orthorhombic ordered Sr₀.₇₅Ca₀.₂₅PdP [No. 25] | HISS | density of states within about 0.4 eV of the Fermi energy 0.202 states/eV per atom
NiAs-type PtSn [P63/mmc] | v2-sregTM | density of states within about 0.4 eV of the Fermi energy 0.371 states/eV per atom
monoclinic PtSTe [No. 6] | r²SCAN-L | density of states within about 0.4 eV of the Fermi energy 0.314 states/eV per atom
tetragonal La-Ag-Zn compound La₅Ag₂Zn [No. 140], neutral missing lanthanum atom (14-fold site), 32-atom simulation cell | r²SCAN+SOC | density of states within about 0.4 eV of the Fermi energy 1.104 states/eV per atom
rhombohedral Hf-Mn-Ga compound Hf₂Mn₃Ga [No. 166], neutral antisite manganese on the gallium sublattice, 24-atom simulation cell | HSEsol | density of states within about 0.4 eV of the Fermi energy 0.543 states/eV per atom | spin polarization near the Fermi level -24.52 % | largest on-site spin moment 3.344 Bohr magnetons
tetragonal ordered Zr₀.₅Ti₀.₅CuSi₂ [No. 99], neutral silicon interstitial, 32-atom simulation cell | r²SCAN+rVV10+SOC | density of states within about 0.4 eV of the Fermi energy 0.221 states/eV per atom
tetragonal barium gold aluminum germanide (BaAuAl₂Ge) [No. 107], neutral missing germanium atom, 25-atom simulation cell | r2SCAN | density of states within about 0.4 eV of the Fermi energy 0.396 states/eV per atom
Sc3CuO [Cmcm], neutral Cu vacancy, 30-atom cell | HSE06 | density of states within about 0.4 eV of the Fermi energy 0.582 states/eV per atom
Hf3S4Te2 [C2/m] | rVV10 (remark: doubtful: the average over energy may be far from the value at the Fermi level itself, and can even change the other way) | density of states within about 0.4 eV of the Fermi energy 0.185 states/eV per atom
Cr4TiSe8 [P-3m1], Bi substituting for Se (4-fold site), 1 in 16 | r2SCAN | density of states within about 0.4 eV of the Fermi energy 0.317 states/eV per atom | spin polarization near the Fermi level 27.50 % | net spin magnetisation per cell 23.15 Bohr magnetons | largest on-site spin moment 3.103 Bohr magnetons
rhombohedral diiron trioxide (Fe₂O₃) [No. 167], aluminum atom occupying an iron lattice site, substitution level 1/16 | r2SCAN (remark: doubtful) | density of states within about 0.4 eV of the Fermi energy 0.257 states/eV per atom | spin polarization near the Fermi level -90.26 % | net spin magnetisation per cell 47 Bohr magnetons | largest on-site spin moment 3.949 Bohr magnetons
Sc4IrCu2In [C2/m] | LDA | density of states within about 0.4 eV of the Fermi energy 0.677 states/eV per atom
cubic lanthanum zinc germanide (La₂ZnGe) [No. 225], calcium atom occupying a lanthanum lattice site, substitution level 1/16 | PBEsol | density of states within about 0.4 eV of the Fermi energy 0.715 states/eV per atom
trigonal Nb₃Si₅C₈ [No. 156] | HSEsol | density of states within about 0.4 eV of the Fermi energy 0.250 states/eV per atom
orthorhombic ordered Hf₀.₂Zr₀.₄Ti₀.₄N [No. 71], neutral missing zirconium atom, 50-atom simulation cell | r2SCAN | density of states within about 0.4 eV of the Fermi energy 0.361 states/eV per atom
tetragonal Ti-Cu-Ni compound Ti₆CuNi [No. 123] | r2SCAN | density of states within about 0.4 eV of the Fermi energy 1.097 states/eV per atom | mixing enthalpy with respect to P4/mmm Ti₃Cu and P4/mmm Ti₃Ni 11.50 meV per atom